Calculations on an oxygen substitutional on selenium in triclinic ordered GeSe0.25S0.75 (#2) (an ordered alloy) with r2SCAN+rVV10 with HSE06 band edges (remark: a charge may not be stable) yield a (−2/0) CTL above the VBM of 1.57 eV and a (−2/0) CTL below the CBM of 0.05 eV.

Calculations on a zinc substitutional on aluminum paired with interstitial hydrogen in wurtzite aluminum nitride (net spin 1 μB at charge -1 and 0 μB at charge -2) with DD-r2SCAN (remark: one charge is never the lowest (negative U); the pair isn't bound at some charges) yield a (−2/−1) CTL above the VBM of 3.36 eV and a (−2/−1) CTL below the CBM of 3.29 eV.

Calculations on a tellurium substitutional on phosphorus in tetragonal ordered In0.5Al0.5P (#115) with HSE06 + a hydrogenic model with r2SCAN's band mass (remark: this method missed its lab check) yield a (0/+1) CTL above the VBM of 2.22 eV and a (0/+1) CTL below the CBM of 0.05 eV.

With HSE06, we obtain for interstitial Mo inside the layer of free-standing monolayer MoSi2N4 (remark: the same atoms are lower as another defect; such values missed their lab check) a (0/+1) CTL above the VBM of 0.70 eV, a (0/+1) CTL below the CBM of 1.59 eV, an absolute (+1/0) transition level (vacuum level = 0) of -5.10 eV, a (−1/0) CTL above the VBM of 2.58 eV, a (−1/0) CTL below the CBM of -0.29 eV and an absolute (0/-1) transition level (vacuum level = 0) of -3.22 eV.